{"formula": "vacuum-separated HfO2 (111) slab containing 5 cation planes and constructed from the non-centrosymmetric orthorhombic structure (space group Pca2_1)", "case": "polar axis [001], H2O-covered surfaces (6 H2O/45 Å² each)", "xc": "r2SCAN+rVV10", "remark": "not checked against measurements", "bulk energy difference ΔE, parent phase minus monoclinic (P21/c) phase [meV per cation]": 44.8}